Computed values

monoclinic CeNa$_{2}$SbSe$_{4}$ (space group No. 10) | r²SCAN+rVV10 | magnetic moment 0.12 μB/atom
triclinic PdNb$_{2}$Ti$_{6}$ (space group No. 2) | r2SCAN | magnetic moment 0.00 μB/atom
NaCrF4 (space group P21/c) | r²SCAN+U | magnetic moment 0.00 μB/atom
tetragonal NiCoAs (space group No. 129) | r2SCAN | magnetic moment 0.00 μB/atom